At the G0W0 from r²SCAN (with r²SCAN's spin-orbit coupling added) level, Ge₂TeS (#11) shows a theoretical Eg^dir (G0W0+SOC) of 1.14 eV and a theoretical G0W0+SOC direct–fundamental gap difference of 0.21 eV.
According to G0W0 from r²SCAN (with r²SCAN's spin-orbit coupling added), Tl2BaSe2 (R-3m) has a theoretical Eg^dir (G0W0+SOC) of 2.26 eV and a theoretical G0W0+SOC direct–fundamental gap difference of 0.00 eV.
According to G0W0 from r²SCAN (with r²SCAN's spin-orbit coupling added), LiGe₂N₃ (#36) has a theoretical Eg^dir (G0W0+SOC) of 4.78 eV and a theoretical G0W0+SOC direct–fundamental gap difference of 0.00 eV.
At the G0W0 from r²SCAN (with r²SCAN's spin-orbit coupling added) level, Mg₄Te₃S (#25) shows a theoretical Eg^dir (G0W0+SOC) of 3.44 eV and a theoretical G0W0+SOC direct–fundamental gap difference of 0.00 eV.
At the G0W0 from r²SCAN (with r²SCAN's spin-orbit coupling added) level, Bi₂Ba₄O (#107) shows a theoretical Eg^dir (G0W0+SOC) of 0.88 eV and a theoretical G0W0+SOC direct–fundamental gap difference of 0.00 eV.
According to G0W0 from r²SCAN (with r²SCAN's spin-orbit coupling added), defect chalcopyrite zinc gallium selenide has a theoretical Eg^dir (G0W0+SOC) of 2.82 eV and a theoretical G0W0+SOC direct–fundamental gap difference of 0.00 eV.
At the G0W0 from r²SCAN (with r²SCAN's spin-orbit coupling added) level, CaAl2Si2-type Mg₂BaAs₂ shows a theoretical Eg^dir (G0W0+SOC) of 2.49 eV and a theoretical G0W0+SOC direct–fundamental gap difference of 0.51 eV.
At the G0W0 from r²SCAN (with r²SCAN's spin-orbit coupling added) level, CdMgSe₂ (#33) shows a theoretical Eg^dir (G0W0+SOC) of 3.03 eV and a theoretical G0W0+SOC direct–fundamental gap difference of 0.00 eV.